First-principles data

We ran DFT-LDA on tetragonal CoCuO4 [I4_1md, no. 109] and found that its net moment is 0.31 μB/atom. When trigonal CoCuFe3Pd [P3m1, no. 156] is calculated with DFT-LDA, the net moment is 1.57 μB/atom. When tetragonal Br2Cl4K2Mn [I4/mmm, no. 139] (-1.2% [001] uniaxial strain) is calculated with DFT (PBEsol), the net moment is 0.33 μB/atom. We ran r2SCAN meta-GGA on trigonal Ag3Co5 [P3m1, no. 156] (FM state) and found that its net moment is 1.15 μB/atom.